Calculated properties

Compound  Space group  System  Functional  Remark  Result
monoclinic GaCd₂AgS₂Se₂  Cm, no. 8  -  r²SCAN+rVV10  -  computed smallest direct gap 0.338 eV
η-AuSn4  Ccce  -  LDA  -  density of states within about 0.2 eV of the Fermi level 0.433 states/eV per atom
Hf2ZrTiSi4  Pm  -  BLYP  doubtful: it includes the strain energy of another functional's geometry  formation energy -0.58 eV per atom
triclinic CH₃N₃O₂Se  P1̄, no. 2  at 6 GPa  rVV10  -  volume 9.8 Å³ per atom